Simulation summary

formula & case & functional & remark & vertical transition energy for radiative electron capture, initial charge state 0 [eV] & vertical valence-band-to-defect transition energy, initial charge 0 [eV] \\
\hline
gallium nitride GaN & beryllium-for-gallium substitution, net spin moment: 1 μB for charge 0, 0 μB for charge -1 & HISS & this level is far from its measurements; such values missed their lab check & 1.87 & 2.19 \\